We ran harmonic transition-state theory on RPBE//rev-vdW-DF2 on the reaction tmeda* → CH3N(CH3)CH2CHN(CH3)CH3* + H* on Ni(111) (tmeda: tetramethylethylenediamine) (remark: the reactant is unbound in this method, so this means little) and found that its log10 of the forward rate constant in s⁻¹ at 200 °C is 10.4, its log10 of the forward rate constant in s⁻¹ at 300 °C is 11.1 and its log10 of the forward rate constant in s⁻¹ at 400 °C is 11.6.